Computed values

With r²SCAN with a full core hole, we obtain for an O atom (neighbours Zn at 2.06 Å (which has 4 O), In at 2.11 Å (5 O), In at 2.15 Å (5 O), In at 2.24 Å (6 O); 2.32 Å from the defect) at an O vacancy (charge +2; the missing O was bonded to 2 In, 1 Ga and 1 Zn; nearest metals In at 2.3 Å, In at 2.3 Å, Zn at 2.5 Å, Ga at 2.9 Å and Ga at 3.2 Å) in amorphous InGaZnO4 (remark: such values missed their lab check; a learned potential made the glass) an E_onset(with defect) − E_onset(without defect) for the same atom's O K-edge absorption of -0.19 eV and an O K-edge XAS spectral centroid relative to that of the same atom in the absence of the defect of -0.36 eV.